{"formula": "Ca2Br3Cl", "sg": "C2/m", "xc": "r²SCAN+rVV10", "hole mass (at 20° from c) [m_e]": 0.91, "hole mass (along b) [m_e]": 2.6, "hole mass (at 20° from the normal to the bc plane) [m_e]": 3.1}
{"formula": "tetragonal dihydrogen sulfide", "sg": "I41/acd, No. 142", "xc": "r²SCAN+rVV10", "hole mass (in the ab plane) [m_e]": 4.4, "hole mass (along c) [m_e]": 5.7}
{"formula": "orthorhombic CaB2S4", "sg": "Cccm, No. 66", "xc": "r2SCAN", "hole mass (along b) [m_e]": 0.43, "hole mass (along a) [m_e]": 0.72, "hole mass (along c) [m_e]": 1.4}
{"formula": "monoclinic MnNa4N3", "sg": "C2/c, No. 15", "xc": "r2SCAN", "hole mass (along c) [m_e]": 1.5, "hole mass (normal to the bc plane) [m_e]": 17, "hole mass (along b) [m_e]": 35}